Calculations on wurtsalt ZnZrN2 in P3m1 (+3% biaxial strain in the (0001) plane, other dimensions held) with PBEsol yield a calculated direct gap Eg,dir of 2.372 eV.
Calculations on rhombohedral AlCdSbTe in R3m with HSE06 yield a calculated direct gap Eg,dir of 1.690 eV.
With HSE06, we obtain for cubic Li3As in Pm-3n a calculated direct gap Eg,dir of 1.531 eV.
With PBEsol, we obtain for anti-Ruddlesden–Popper Bi2Ca4O (sheared by +4.5% between the [100] and [001] axes) a calculated direct gap Eg,dir of 1.024 eV.